{"compound": "AlN", "system": "C migration by the interstitial mechanism, wurtzite, charge +2", "method": "RPA+ on r²SCAN's orbitals", "remark": "this method missed its lab check", "(0 0 1) in-plane migration barrier [eV]": 1.44}
{"compound": "gallium(III) arsenide", "system": "Ca_i migration, 2+ charge state", "method": "RPA+ on HSE06's orbitals", "migration barrier in all three dimensions [eV]": 1.52}
{"compound": "LiTaO3", "space_group": "R3c", "system": "V migration by the interstitial mechanism, rhombohedral, charge +5", "method": "HSE", "remark": "The lowest form's or the saddle's largest moves, in the smaller cell and then in HSE06, add up to over 0.8 Å, so HSE06's value is less sure", "energy barrier for three-dimensional migration [eV]": 3.15}
{"compound": "bixbyite indium(III) oxide", "system": "diffusion of In-site Zn via In vacancies, 4- charge state", "method": "r²SCAN", "remark": "The guest and the vacancy have formal charges of one sign, so they may repel, and be kept together only by the definition; this method missed its lab check", "migration barrier in all three dimensions [eV]": 1.98}
{"compound": "rhombohedral BTO", "space_group": "R3m", "system": "Ba diffusion via vacancies, ion charge: 2, path: the easiest", "method": "HSE06 on a learned potential's paths", "migration barrier [eV]": 4.08}
{"compound": "corundum aluminum oxide", "system": "O diffusion via vacancies, 2+ charge state", "method": "CCSD(T) embedded in RPA+", "remark": "not checked against measurements", "migration barrier for the shortest hop (2.53 Å) [eV]": 1.02}
{"compound": "tetragonal stannous oxide", "system": "Ag_i migration, 1+ charge state", "method": "HSE", "energy barrier for migration within the (0 0 1) plane [eV]": 0.43}
{"compound": "orthorhombic RbLiThS3", "space_group": "Cmcm", "system": "Li_i migration, ion charge: 1, path: the easiest", "method": "r²SCAN+rVV10 on a learned potential's paths", "migration barrier [eV]": 0.31}
{"compound": "HfZrO4", "system": "Fe migration by the interstitial mechanism, ordered ferroelectric, charge +3, unpaired electrons: 1", "method": "RPA+ on HSE06's orbitals", "remark": "If the spin changes on the way, to 3 unpaired electrons, the barrier in r2SCAN in the smaller cell could be as low as 2.37 eV; If the spin changes on the way, to 5 unpaired electrons, the barrier in r2SCAN could be as low as 2.23 eV; If the spin changes on the way, to 5 unpaired electrons, the barrier in HSE06 could be as low as 2.06 eV; In earlier runs, with structures that HSE06 relaxed itself, its barrier was 3.26 eV, so r2SCAN's may not suit this or the later methods; this method missed its lab check", "barrier height for migration in the [1 0 0] direction [eV]": 3.41}
{"compound": "bixbyite yttria", "system": "diffusion of O-site C via O vacancies, neutral charge state", "method": "r²SCAN", "energy barrier for three-dimensional migration [eV]": 2.59, "highest transition state energy for dopant hopping [eV]": 2.43}
{"compound": "LaAlO3", "space_group": "R-3c", "system": "Ni migration by the interstitial mechanism, rhombohedral, charge +1, unpaired electrons: 1", "method": "r²SCAN", "energy barrier for three-dimensional migration [eV]": 2.03}
{"compound": "TiO2", "system": "P migration by the interstitial mechanism, rutile, charge +5", "method": "r²SCAN", "remark": "In r2SCAN a form with the displaced host atom further from the guest, or the host further rearranged, lies up to 0.5 eV below the lowest compact form; this method missed its lab check", "barrier height for migration in the [0 0 1] direction [eV]": 0.68}
{"compound": "SiC", "system": "H migration by the interstitial mechanism, 4H, charge -1", "method": "r²SCAN", "remark": "this method missed its lab check", "(0 0 1) in-plane migration barrier [eV]": 2.46}
{"compound": "bulk 2H-molybdenum disulphide", "system": "H_i migration, 1+ charge state", "method": "HSE", "energy barrier for migration within the (0 0 1) plane [eV]": 0.28}
{"compound": "zircon-type ZrSiO4", "system": "Cu_i migration, 1+ charge state", "method": "HSE", "ΔE_m ([0 0 1] direction) [eV]": 0.05}
{"compound": "hexagonal Hf9W4Se", "space_group": "P63/mmc", "system": "Se_i migration, path: the easiest", "method": "r²SCAN on a learned potential's paths", "migration barrier [eV]": 2.53}
{"compound": "germanium", "system": "Pd_i migration, neutral charge state", "method": "HSE", "migration barrier in all three dimensions [eV]": 0.04}
{"compound": "SnO2", "system": "Sc migration by the vacancy mechanism, rutile, on Sn's site, paired with a vacancy of Sn, charge -5", "method": "HSE", "remark": "r2SCAN's barrier changed by -0.33 eV from the smaller supercell to the larger, so it may not be converged in the cell's size; The guest and the vacancy have formal charges of one sign, so they may repel, and be kept together only by the definition; r2SCAN's value in the smaller cell, where this and the later corrections are taken, differs from the larger cell's by 0.34 eV; this method missed its lab check", "migration barrier in all three dimensions [eV]": 2.52}
{"compound": "HfSiO4", "system": "S migration by the vacancy mechanism, zircon-type, on O's site, paired with a vacancy of O, charge 0", "method": "RPA+ on r²SCAN's orbitals", "remark": "At the highest saddle the closed shell isn't the lowest electronic state; this method missed its lab check", "migration barrier in all three dimensions [eV]": 4.28}
{"compound": "BiO2", "space_group": "C2/c", "system": "O migration by the vacancy mechanism, charge: -2, path: the easiest", "method": "HSE06 on a learned potential's paths", "migration barrier [eV]": 0.55}
{"compound": "β-gallium(III) oxide", "system": "Ar_i migration, neutral charge state", "method": "r²SCAN", "ΔE_m ([0 1 0] direction) [eV]": 0.31, "E_m in the (2 0 -1) plane (upper bound) [eV]": 2.60, "upper bound on the 3D migration barrier [eV]": 2.78}
{"compound": "gallium(III) nitride", "system": "diffusion of Ga-site B via Ga vacancies, 3- charge state", "method": "r²SCAN", "energy barrier for three-dimensional migration [eV]": 2.06, "highest transition state energy for dopant hopping [eV]": 2.06}
{"compound": "zincblende boron nitride", "system": "Mn_i migration, 2+ charge state, unpaired electrons: 1", "method": "r²SCAN", "remark": "If the spin changes on the way, to 3 unpaired electrons, the barrier in r2SCAN could be as low as 2.72 eV; If the spin changes on the way, to 3 unpaired electrons, the barrier in HSE06 could be as low as 2.59 eV; this method missed its lab check", "migration barrier in all three dimensions [eV]": 2.83}
{"compound": "CsCl-type cesium bromide", "system": "Br diffusion via vacancies, 1+ charge state", "method": "HSE", "remark": "not checked against measurements", "migration barrier for the shortest hop (4.33 Å) [eV]": 0.29}
{"compound": "Ni3Sn4", "space_group": "C2/m", "system": "Ni migration by the vacancy mechanism, path: the easiest", "method": "r²SCAN on a learned potential's paths", "migration barrier [eV]": 1.21}
{"compound": "diamond-cubic carbon", "system": "Zn_i migration, 2+ charge state", "method": "RPA+ on r²SCAN's orbitals", "migration barrier in all three dimensions [eV]": 0.90}
{"compound": "HfO2", "system": "N migration by the vacancy mechanism, monoclinic, on O's site, paired with a vacancy of O, charge +1", "method": "r²SCAN", "remark": "this method missed its lab check", "barrier height for migration in the [1 -1 0] direction [eV]": 2.29}
{"compound": "AgGaTe2", "space_group": "I-42d", "system": "Ag migration by the interstitial mechanism, charge: 1, path: the easiest", "method": "r²SCAN+rVV10 on a learned potential's paths", "migration barrier [eV]": 0.13}
{"compound": "tetragonal magnesium fluoride", "space_group": "I41/amd", "system": "Mg_i migration, ion charge: 2, path: the easiest", "method": "HSE06 on a learned potential's paths", "migration barrier [eV]": 0.61}
{"compound": "ZrN", "space_group": "Fm-3m", "system": "Ni migration by the vacancy mechanism, rock-salt, on Zr's site, paired with a vacancy of Zr", "method": "r²SCAN", "energy barrier for three-dimensional migration [eV]": 2.63, "highest transition state energy for dopant hopping [eV]": 2.63}
{"compound": "zinc(II) selenide", "system": "Zr_i migration, 2+ charge state, unpaired electrons: 2", "method": "r²SCAN", "remark": "The search reached its limit of time before it had tried every likely hop, so a lower path is likelier than usual; If the spin changes on the way, to 0 unpaired electrons, the barrier in r2SCAN could be as low as 0.74 eV; If the spin changes on the way, to 0 unpaired electrons, the barrier in HSE06 could be as low as 0.90 eV", "energy barrier for three-dimensional migration [eV]": 1.31}
{"compound": "tetragonal Nb3Au2", "space_group": "I4/mmm", "system": "Nb_i migration, path: the easiest", "method": "r²SCAN on a learned potential's paths", "migration barrier [eV]": 0.21}